DFT results

| Formula | System | Functional | Remark | Energy of the transition state relative to the gas-phase reactant [eV] |
|---|---|---|---|---|
| the reaction MoO2(acac)2* → MoO2(acac)* + acac* on Mo(321) precovered with 5.4 CH3 per nm² | 1.67 nm² cell, acac: acetylacetonate | r2SCAN+rVV10//rev-vdW-DF2 | the same calculation in rev-vdW-DF2 missed its lab check on clean surfaces' barriers; the barrier may be far too high, as the path may not begin at the reactant's lowest pose; the layer rearranges into a higher form than its reference, and a lower one may exist; the search may have missed a lower arrangement of the layer; DFT didn't follow the whole path | -4.05 |